First-principles data

We ran optB88-vdW on Au2SnGeTe4 [Fmm2] and found that its volume is 34 Å^3/atom.
When PdKCsC2 [P3m1] is calculated with rev-vdW-DF2, the softest optical mode frequency at q = 0 (negative if unstable) is 36.97 cm^-1.
When Nb2MoHfGe2 [I4mm] is calculated with PBEsol, the softest optical mode frequency at q = 0 (negative if unstable) is 79.82 cm^-1.
We ran r2SCAN+rVV10 on Ca4NBiTe [Cmcm] and found that its m_e* is 0.30 m_0.
We ran r2SCAN on ordered MgGeAs0.5P1.5 [C2] and found that its volume is 23 Å^3/atom.
When CdCa2P2 [P3m1] is calculated with PBEsol, the elastic stiffness constant C33 is 60.25 GPa, the elastic stiffness constant C44 is 40.99 GPa, the Poisson's ratio ν_H in the Hill approximation is 0.263, the speed of sound (longitudinal, polycrystalline) is 5.062 km/s, the shear sound speed (polycrystalline) is 2.871 km/s and the Debye temperature Θ_D from the average sound velocity is 332.1 K.
When SnCu2Ni [Amm2] is calculated with SOGGA, the mean density of states in a window of roughly ±0.2 eV centred on E_F is 0.430 states/eV per atom.
We ran optB88-vdW on KNbO3 [P4mm] (-1.5% uniaxial strain along [001]) and found that its energy difference ΔE with respect to the unstrained lattice is 1.527 meV per atom and its uniaxial stress (tension positive) is -2.586 GPa.
We ran r2SCAN on LiRuO3 [Pmmm] and found that its volume is 11 Å^3/atom.
When H4PbNCl3 [R3] (+3.38% shear strain between [1-100] and [0001]) is calculated with r2SCAN+SOC, the calculated band gap E_g is 2.1 eV.
When CsInRuH6 [P312] is calculated with HSE06, the m_e* is 1.33 m_0.
We ran HISS on B1 ZrN (+6.75% shear, axes [001] and [110]) (remark: without LO-TO splitting) and found that its highest optical phonon frequency at Γ is 531 cm^-1.
We ran r2SCAN on In2Ga4AlP7 [Imm2] (-1% uniaxial strain along [100]) and found that its calculated E_g^dir is 1.698 eV.
When PbAgTeF [P4/nmm] (at 6 GPa) is calculated with PBEsol, the softest optical mode frequency at q = 0 (negative if unstable) is 48.29 cm^-1, the average high-frequency dielectric constant is 12.54 and the n_avg (long-wavelength limit, mean over directions) is 3.541.
We ran PBEsol+SOC on Ir2HfSi2 [I4/mmm] and found that its mean density of states in a window of roughly ±0.2 eV centred on E_F is 0.318 states/eV per atom.
When PdPtTe10 [P-1] is calculated with PET-OMat-S (machine-learned potential), the volume is 30 Å^3/atom.
When RbTaSCl4 [C2] (-2% biaxial strain in the (010) plane) is calculated with PBEsol, the ε_s is 7.
We ran SevenNet-0 (machine-learned potential) on Cd5ZnS4Se2 [Pmm2] and found that its formation energy per atom is -0.6 eV atom⁻¹.
When ordered AlP0.5Sb0.5 [P3m1] (at 2 GPa) is calculated with r2SCAN, the relative volume change is -2.725 %.
We ran PBEsol on AuRu [P4/nmm] (lattice parameters set to NiAu values) and found that its average nearest-neighbor distance is 2.586 Å and its mean bond length between the Ru site and its 13 nearest neighbours is 2.714 Å.
We ran PET-MAD-S 1.6 (machine-learned potential) on AuCsF6 [R-3m] (under biaxial strain of -1% in the (0001) plane) and found that its volume is 18 Å^3/atom.
When ordered Cd0.75Hg0.25Se [R3m] is calculated with DD-r2SCANH, the calculated E_g^dir is 1.026 eV.
We ran r2SCAN on KTl2TaO4 [Cm] and found that its m_e* is 0.73 m_0.
We ran HSE06 on Al2GaCo3 [P4/mmm] and found that its bulk modulus is 205 GPa.
We ran optB86b-vdW on WVNb [I4mm] (lattice parameters set to VCrW values) and found that its mean density of states in a window of roughly ±0.2 eV centred on E_F is 0.763 states/eV per atom and its average Fermi velocity is 5.893 10⁵ m/s.
When MoTa5 [P-3m1] is calculated with RPA@r2SCAN, the formation energy per atom is 0.0 eV atom⁻¹.
When InAl4P3Bi2 [R3m] is calculated with PBEsol (remark: doubtful), the c-axis lattice thermal conductivity at 300 K is 3.353 W/m·K.
When Sn3Pb3Se2Te4 [C2/m] is calculated with PBEsol, the softest optical mode frequency at q = 0 (negative if unstable) is 21.03 cm^-1.
When D022 Ni3Mo is calculated with BLYP (remark: doubtful: it includes the strain energy of another functional's geometry), the formation energy per atom is 0.0 eV atom⁻¹.
We ran BEEF-vdW on TiTaWAl [P4mm] and found that its calculated band gap E_g is 0.0 eV.
When InRhO4 [P21/c] is calculated with LDA (remark: doubtful: it includes the strain energy of another functional's geometry), the formation energy per atom is -1.3 eV atom⁻¹.
We ran LDA on BiScCs2Te4 [P2/m] (remark: doubtful) and found that its m_e* is 0.69 m_0.